DFT results

Within PET-MAD-S 1.6 (machine-learned potential), In2ZnPt2 in P-3m1 (at 8 GPa) is found to have a Voigt–Reuss–Hill shear modulus of 53.61 GPa, a Young's modulus E in the Hill approximation of 145.2 GPa, a second-order elastic constant C11 of 217.9 GPa, a second-order elastic constant C12 of 143.3 GPa, a second-order elastic constant C13 of 122.3 GPa and a second-order elastic constant C33 of 291.5 GPa. Within PET-MAD-S 1.6 (machine-learned potential), Cu6Ta7 in R-3m is found to have a Voigt–Reuss–Hill shear modulus of 81.96 GPa, a Young's modulus E in the Hill approximation of 211.7 GPa, a second-order elastic constant C11 of 295.3 GPa, a second-order elastic constant C12 of 137.6 GPa, a second-order elastic constant C13 of 93.25 GPa and a second-order elastic constant C33 of 287.7 GPa. tetragonal GeS2 in I-42d was studied in WC, where its Voigt–Reuss–Hill shear modulus equals 15.71 GPa, its Young's modulus E in the Hill approximation equals 38.18 GPa, its second-order elastic constant C11 equals 41.75 GPa, its second-order elastic constant C12 equals -0.74 GPa and its second-order elastic constant C13 equals 25.45 GPa. As measured, GeS2 (amorphous) has a shear modulus of 8.9 GPa and a Young's modulus of 20 GPa. CuIrO4 in Cmmm was studied in DFT-PBEsol (remark: doubtful), where its Voigt–Reuss–Hill shear modulus equals 52.32 GPa, its Young's modulus E in the Hill approximation equals 143.4 GPa, its Poisson's ratio (Voigt–Reuss–Hill average) equals 0.370, its polycrystalline longitudinal elastic wave velocity vl equals 5.422 km/s, its transverse acoustic velocity vT in polycrystalline form equals 2.461 km/s and its θD from the mean sound velocity equals 380.3 K. Within SevenNet-0 (machine-learned potential), Al3Ga3N5P in Pmm2 is found to have a Voigt–Reuss–Hill shear modulus of 68.16 GPa, a Young's modulus E in the Hill approximation of 178.1 GPa, a Poisson's ratio (Voigt–Reuss–Hill average) of 0.307, a Vickers hardness HV from an empirical formula of 10.29 GPa, a polycrystalline longitudinal elastic wave velocity vl of 7.536 km/s and a transverse acoustic velocity vT in polycrystalline form of 3.979 km/s. GaIr2Fe4Si in P-4m2 was studied in PET-OMat-S (machine-learned potential), where its Voigt–Reuss–Hill shear modulus equals 70.15 GPa, its Young's modulus E in the Hill approximation equals 186.7 GPa, its second-order elastic constant C11 equals 302.3 GPa, its second-order elastic constant C12 equals 90.31 GPa, its second-order elastic constant C13 equals 160.4 GPa and its second-order elastic constant C33 equals 229.1 GPa. Within MACE-MPA-0 (machine-learned potential), SrCoCdGa2 in P4/mmm is found to have a Voigt–Reuss–Hill shear modulus of 31.40 GPa, a Young's modulus E in the Hill approximation of 80.75 GPa, a second-order elastic constant C11 of 162.8 GPa, a second-order elastic constant C12 of 21.48 GPa, a second-order elastic constant C13 of 12.09 GPa and a second-order elastic constant C33 of 150.1 GPa. Within EAM (force field), Cu4AgCo3 in Pmm2 is found to have a Voigt–Reuss–Hill shear modulus of 38.93 GPa, a Young's modulus E in the Hill approximation of 105.8 GPa, a Poisson's ratio (Voigt–Reuss–Hill average) of 0.359, a polycrystalline longitudinal elastic wave velocity vl of 4.439 km/s, a transverse acoustic velocity vT in polycrystalline form of 2.079 km/s and a θD from the mean sound velocity of 300.9 K.